Simulation summary

Formula; System; Theory; Chlorine–titanium bond length [Å]; Height relative to the topmost heavy atom of the surface before adsorption [Å]
bare Ge(100), with buckled dimers (p(2×2)); "Cl atom (bonded to Ti; one of 3 alike) of intact adsorbed TiCl4, coverage 0.78 per nm²"; r2SCAN+rVV10; 2.29; 1.9